[DFT (r2SCAN)] Al8PtSc2 (P4/mmm): λ_dip (reflectance) = 700 nm, reflectance at the dip = 53 %
[r2SCAN+rVV10] SrTeS3 (P2_1/m): average partial charge on strontium by Bader partitioning = 1.54 e, average partial charge on tellurium by Bader partitioning = 1.29 e, average partial charge on sulfur by Bader partitioning = -0.94 e
[DFT (r2SCAN)] Ca5Ga2Al3Sn (P-6m2): width of the energy range where the principal components of Re ε differ in sign = 0.00 eV, mean imaginary part of the interband dielectric function from 800 to 2500 nm = 26
[r2SCAN+rVV10] NaCuPuTeSe2 (P21/m): magnetic moment at the Cu site = -0.07 Bohr magnetons, magnetic moment at the Pu site = 4.44 Bohr magnetons, magnetic moment at the Te site = -0.07 Bohr magnetons